DFT (PBEsol) predicts that neutral V_As (site 2 of 7) in AlIn7PAs7 (No. 25) (calculated in a cell of 32 atoms) (remark: doubtful) has a net spin moment of the cell of 0.373 μB and a largest spin moment on one atom of 0.031 μB. EV93 predicts that neutral V_H (4-fold site) in Na2CsH3 (No. 71) (calculated in a cell of 30 atoms) has a net spin moment of the cell of 1.001 μB and a largest spin moment on one atom of 0.019 μB. DFT (PBEsol) predicts that neutral V_F in RuFrF6 (No. 166) (calculated in a cell of 24 atoms) has a net spin moment of the cell of 8 μB and a largest spin moment on one atom of 1.685 μB. r2SCAN meta-GGA predicts that neutral V_Mg in Zn2CdMgO4 (No. 25) (calculated in a cell of 32 atoms) has a net spin moment of the cell of 2 μB and a largest spin moment on one atom of 0.386 μB. v2-sregTM predicts that Ni substituting for Li in a sheet of LiH2N (25% Ni) has a net spin moment of the cell of 1 μB and a largest spin moment on one atom of 0.942 μB. PBEsol+D3 predicts that neutral O_i in KMgH9C2O10 (No. 2) (calculated in a cell of 46 atoms) has a net spin moment of the cell of 2 μB and a largest spin moment on one atom of 1.570 μB. MS-B86bl gives Ti substituting for Sr in SrHfO3 (Pnma) (1 in 8) a net spin moment of the cell of 2 μB and a largest spin moment on one atom of 1.654 μB. r²SCAN+D3(BJ) gives Sb_S (site 2 of 3) in Sn2HfS3Se3 (No. 156) (sublattice concentration 1/12) (remark: doubtful: the moment doesn't fit the electron count, so bands are partly filled on this k-mesh) a net spin moment of the cell of 0.782 μB and a largest spin moment on one atom of 0.161 μB. MVS gives W_V in calcium orthovanadate (Ca3V2O8) (No. 12) (sublattice concentration 1/8) a net spin moment of the cell of 0.991 μB and a largest spin moment on one atom of 0.743 μB. r2SCAN meta-GGA gives neutral V_O (site 1 of 2) in SnCr2ZnO6 (No. 146) (calculated in a cell of 40 atoms) a net spin moment of the cell of 24 μB and a largest spin moment on one atom of 2.640 μB. DFT-LDA predicts that neutral V_Na (site 1 of 2) in SnMnNa2Se4 (No. 81) (calculated in a cell of 32 atoms) has a net spin moment of the cell of 1 μB and a largest spin moment on one atom of 4.629 μB. DFT (PBEsol) predicts that Rh substituting for Lu in LuVO4 (C2/c) (1 in 4) has a net spin moment of the cell of 3.987 μB and a largest spin moment on one atom of 2.439 μB. DFT (PBEsol) predicts that neutral V_Zn in Zn2CdRb2S4 (No. 12) (calculated in a cell of 36 atoms) (remark: doubtful) has a net spin moment of the cell of 0.474 μB and a largest spin moment on one atom of 0.126 μB. r²SCAN+D3(BJ) predicts that neutral V_Zn (site 2 of 4) in ZnCdSSe (No. 160) (calculated in a cell of 48 atoms) (remark: doubtful: the moment doesn't fit the electron count, so bands are partly filled on this k-mesh) has a net spin moment of the cell of 1.246 μB and a largest spin moment on one atom of 0.322 μB. vdW-DF2 predicts that Mn_Ni in hexagonal perovskite barium nickelate (sublattice concentration 1/12) has a net spin moment of the cell of 2.999 μB and a largest spin moment on one atom of 2.508 μB. rev-vdW-DF2 gives neutral V_Mo (next to 6 Se) in Mo2Se3Te (No. 160) (calculated in a cell of 24 atoms) (remark: doubtful: the moment doesn't fit the electron count, so bands are partly filled on this k-mesh) a net spin moment of the cell of 1.458 μB and a largest spin moment on one atom of 0.198 μB. MGGAC predicts that neutral V_Gd (5-fold site) in gadolinium sesquichloride (Gd2Cl3) (No. 12) (calculated in a cell of 30 atoms) has a net spin moment of the cell of 80 μB and a largest spin moment on one atom of 6.948 μB. DFT (PBEsol) gives a neutral Sb interstitial in CaTlSbCl6 (P312) (27-atom cell) a net spin moment of the cell of 1 μB and a largest spin moment on one atom of 0.298 μB. r2SCAN meta-GGA gives neutral V_Zn (site 2 of 3) in Zn6S5Se (No. 157) (calculated in a cell of 36 atoms) (remark: doubtful: the moment doesn't fit the electron count, so bands are partly filled on this k-mesh) a net spin moment of the cell of 1.761 μB and a largest spin moment on one atom of 0.297 μB. LAK predicts that Ag_Zn in ZnMg2O3 (No. 164) (sublattice concentration 1/4) has a net spin moment of the cell of 1 μB and a largest spin moment on one atom of 0.468 μB. HSE06 hybrid DFT predicts that N substituting for O (site 1 of 3) in Mn3TeO8 (C2/m) (6.25% N) (remark: not the ground state) has a net spin moment of the cell of 21 μB and a largest spin moment on one atom of 3.473 μB. r²SCAN+SOC gives Cr_Nb in niobium diarsenide (NbAs2) (No. 12) (doped with 16.7% chromium) (remark: doubtful) a net spin moment of the cell of 1.08 μB. HSE06 hybrid DFT predicts that a neutral In vacancy in In2GaAl3Sb6 (Pmm2) (48-atom cell) (remark: doubtful) has a net spin moment of the cell of 0.002 μB and a largest spin moment on one atom of 0.001 μB. r²SCAN+rVV10 predicts that Tl substituting for In in In2MnTeO8 (Cmmm) (12.5% Tl) has a net spin moment of the cell of 12 μB and a largest spin moment on one atom of 2.639 μB. WC predicts that Sc substituting for Ba in Ba3W2O9 (R-3c) (1 in 6) has a net spin moment of the cell of 1 μB and a largest spin moment on one atom of 0.266 μB. r2SCAN meta-GGA gives neutral V_Rb in In2ScRbCl6 (No. 146) (calculated in a cell of 40 atoms) a net spin moment of the cell of 0.998 μB and a largest spin moment on one atom of 0.404 μB. r2SCAN meta-GGA gives Bi_S (site 1 of 3) in wurtzite-stannite copper zinc germanium sulfide (sublattice concentration 1/16) a net spin moment of the cell of 1 μB and a largest spin moment on one atom of 0.208 μB. r²SCAN+D3(BJ)-ATM gives Re_Zn (site 2 of 2) in 4H-zinc sulphide (sublattice concentration 1/16) a net spin moment of the cell of 0.943 μB and a largest spin moment on one atom of 0.430 μB. DFT-LDA gives neutral V_C (site 2 of 2) in germanium carbide (GeC) (No. 10) (calculated in a cell of 32 atoms) (remark: doubtful: the moment doesn't fit the electron count, so bands are partly filled on this k-mesh) a net spin moment of the cell of 0.851 μB and a largest spin moment on one atom of 0.122 μB. r2SCAN meta-GGA predicts that neutral Ta_Ni (site 2 of 5) in ZnNi14Ta (No. 123) (calculated in a cell of 32 atoms) (remark: doubtful) has a net spin moment of the cell of 10.02 μB. r2SCAN meta-GGA predicts that Br_F in ReCsF6 (No. 148) (sublattice concentration 1/18) has a net spin moment of the cell of 6 μB and a largest spin moment on one atom of 1.658 μB. r2SCAN meta-GGA gives Cd substituting for V in V2SiO5 (I41/amd) (1 in 8) a net spin moment of the cell of 13 μB and a largest spin moment on one atom of 1.762 μB.